{"compound": "N in place of O with additional F near the interface of amorphous SiO2 atop amorphous InGaZnO4 in model 2", "system": "6.4 angstroms inside the InGaZnO4 (amorphous) from interface 1", "method": "HSE06", "remark": "one site in one model; shallow levels aren't counted; a nearby site is lower; a lower state of another sort isn't counted; includes a wider rearrangement of the stack; its depth differs with its charge", "equilibrium charge state for EF = E_VBM of a-InGaZnO4 [e]": 4, "thermodynamically stable charge state for EF at the a-InGaZnO4 CBM [e]": -2}
{"compound": "defect complex V_O + 2 H near the heterointerface of an amorphous Al2O3 film on amorphous InGaZnO4", "system": "6.4 angstroms inside the InGaZnO4 (amorphous) from interface 1", "method": "TASK", "remark": "one site in one model; shallow levels aren't counted; the passivant doesn't stay bonded at the defect; includes a wider rearrangement of the stack; its depth differs with its charge", "equilibrium charge state for EF = E_VBM of a-InGaZnO4 [e]": 4, "thermodynamically stable charge state for EF at the a-InGaZnO4 CBM [e]": 2}